Simulation summary

Task: estimate the DFT-PBEsol result for the (100) surface of Al₄CuRu (I422, #97) (12.0-Å-thick slab) (remark: doubtful: it includes the strain energy of another functional's geometry).
Answer: surface energy 1.81 J/m²

Task: estimate the PBE+D3(BJ) result for the (112̄0) surface of HgMgSeTe (R3m, #160) (11.2-Å-thick slab) (remark: doubtful: it includes the strain energy of another functional's geometry).
Answer: surface energy 0.45 J/m²

Task: estimate the PET-OMAD-S (machine-learned potential) result for the (112̄0) surface of C₂GeSi₂Sn (P3m1, #156) (5.2-Å-thick slab).
Answer: surface energy 1.13 J/m²

Task: estimate the PBE+D3(BJ) result for the (112̄0) surface of BaCa₂S₃ (P3̄m1, #164) (8.3-Å-thick slab) (remark: doubtful: it includes the strain energy of another functional's geometry).
Answer: surface energy 0.94 J/m²

Task: estimate the DFT-PBE result for the (11-20) surface of CdMgTe2 (P3m1) (9.3 Å film).
Answer: surface energy 0.22 J/m²

Task: estimate the PBE+rVV10L result for the (001) surface of B₁₂La (Fm3̄m, #225) (3.8-Å-thick slab) (remark: doubtful: it includes the strain energy of another functional's geometry).
Answer: surface energy 3.41 J/m²

Q: What does RPBE give for the (010) surface of SiC (Cm) (7.2 Å film) (remark: doubtful: it includes the strain energy of another functional's geometry)?
A: The surface energy is 0.79 J/m².
Measurements on SiC (hexagonal, P63mc) find a mean surface energy of 3 J/m².

Task: estimate the AM05 result for the (110) surface of rock-salt NZr (Fm3̄m, #225) (4.8-Å-thick slab) (remark: doubtful: it includes the strain energy of another functional's geometry).
Answer: surface energy 3.02 J/m²

Task: estimate the DFT (LDA) result for the (112̄0) surface of C₃Mo₂W (P6̄m2, #187) (5.8-Å-thick slab).
Answer: surface energy 4.08 J/m²

Q: What does optB88-vdW give for the (11-20) surface of PbGeCSi (P3m1) (5.7 Å film) (remark: doubtful: it includes the strain energy of another functional's geometry)?
A: The surface energy is 0.94 J/m².

Task: estimate the DFT-PBEsol result for the (100) surface of α-CsHF2 (I4/mcm) (6.1 Å film).
Answer: surface energy 0.16 J/m²

Task: estimate the WC result for the (0001) surface of hcp Co (P63/mmc) (14.1 Å film) (remark: doubtful: it includes the strain energy of another functional's geometry).
Answer: surface energy 2.48 J/m²
In experiments on Co (β (HCP), P63/mmc), the mean surface energy is 2.1 J/m².

Q: What does rSCAN give for the (0001) surface of WMo3 (R-3m) (3.6 Å film) (remark: doubtful: it includes the strain energy of another functional's geometry)?
A: The surface energy is 3.25 J/m².

Task: estimate the DFT-PBEsol result for the (111) surface of Ag₃Zn (Pm3̄m, #221) (6.9-Å-thick slab).
Answer: surface energy 0.99 J/m²

Task: estimate the PBEsol+U result for the (100) surface of Sr2HfTiO6 (I4/m) (11.1 Å film) (remark: doubtful: it includes the strain energy of another functional's geometry).
Answer: surface energy 1.35 J/m²

Q: What does DFT-r2SCAN give for the (001) surface of Ge₂NiRu (P2₁, #4) (4.7-Å-thick slab)?
A: The surface energy is 1.11 J/m².